DFT results

A surface Zn atom (bonded to 3 O, and to O of the adsorbate; 1.2 Å below the adsorbate-free surface's top heavy atom) beside the adsorbed product of the step O-ZnEt* + H2O → O-Zn(OH)* + C2H6 (earlier: ZnEt2 binds at O-H and loses Et as C2H6) on hydroxylated (0001) slab of wurtzite ZnO (bridging OH: 5.6 nm⁻²) (surface concentration Γ = 0.92 nm⁻²) was studied in r²SCAN ΔSCF on r²SCAN+rVV10 geometries (remark: its lab check passed, but had no case like this; the slab has an unscreened polarization field; the slab's own field lowers the top's lines by roughly 0.2 eV against the substrate's; the product may have lower forms), where its Zn 2p3/2 core-level shift with respect to the substrate line equals 0.15 eV and its Zn 2p3/2 BE shift from the substrate line (initial-state part only) equals -0.16 eV.